## Cs2N2Br (C2/m, No. 12)
HSE06 results
magnitude of the largest N magnetic moment within atomic spheres: 0.14 Bohr magnetons

## C11H14Cl2N2Sn (P-1)
r2SCAN+rVV10 results
shortest N–H distance: 1.03 Å
shortest H–C distance: 1.08 Å
shortest N–C distance: 1.32 Å
shortest C–C distance: 1.37 Å
shortest Sn–C distance: 2.14 Å
shortest H–Cl distance: 2.16 Å